Computed values

CsWN2F in P4/mmm
functional: DFT-r2SCAN
D(E) averaged from about 0.2 eV below to about 0.2 eV above EF: 0.372 states/eV per atom

Cu2NiCo3 in Cm, ε_[010] = +1%, uniaxial
functional: DFT-PBE
atomic volume: 11.3 Å³ per atom

LaKTe2 in R-3m
functional: LAK
calculated band gap: 2.07 eV

W2MoCrN4 in P-3m1, +1.5% uniaxial strain along [11-20]
functional: DFT-PBEsol
remark: doubtful
lattice parameter along the a axis: 2.822 Å
unit cell dimension c: 10.99 Å
density: 12.41 g/cm^3
average nearest-neighbour interatomic distance: 2.115 Å
minimum distance from Cr to its nearest neighbors: 2.079 Å
maximum distance from Cr to its first-shell neighbors: 2.089 Å

GaScN2 in P3m1
functional: HSEsol
calculated minimum direct band gap: 3.269 eV

Mn2BaP2O8 in P-3
functional: PBE+U
lattice parameter along the a axis: 5.428 Å
unit cell dimension c: 8.412 Å

Pb3CGe2 in P3m1
functional: r2SCAN+SOC
heat of formation: 0.77 eV/atom

Zr3Ge3N8 in R3
functional: PET-OMat-S (machine-learned potential)
second-order elastic constant C44: 61.37 GPa
VRH Poisson's ratio: 0.305
longitudinal acoustic velocity (polycrystalline average): 5.860 km s⁻¹
vt (polycrystal): 3.107 km s⁻¹
θD from elastic constants: 436.6 K

beryllium selenide in Fm-3m
functional: PET-OMat-S (machine-learned potential)
atomic volume: 14.9 Å³ per atom

GeSi2O6 in C222, (001) biaxial strain, ε = +3%
functional: DFT-PBEsol
remark: doubtful: the differences between the cells may be largely numerical noise or rounding
electron effective mass m*: 0.53 m₀

WSeTe in Pm
functional: DFT-PBEsol
D(E) averaged from about 0.4 eV below to about 0.4 eV above EF: 0.287 states/eV per atom

FeAl in Pm-3m, +2.4% biaxial strain in the (001) plane, other dimensions held
functional: CHGNet 0.3.0 (machine-learned potential)
min. optical phonon freq. at Γ (imag. as negative): 237.6 cm-1

Al2RhIr in P4/mmm, (001) biaxial strain, ε = -1%
functional: DFT-r2SCAN
atomic volume: 13.2 Å³ per atom

RuNi in P4/mmm, lattice fixed to that of NiFe
functional: DFT-r2SCAN
vt (polycrystal): 3.693 km s⁻¹
θD from elastic constants: 551.7 K

platinum ditelluride, nanosheet
functional: DFT-PBE
min. optical phonon freq. at Γ (imag. as negative): 125.4 cm-1

Co2EuSi2 in I4/mmm
functional: LDA (VWN)
remark: doubtful
D(E) averaged from about 0.2 eV below to about 0.2 eV above EF: 0.920 states/eV per atom
spin polarization around the Fermi energy: 43.63 %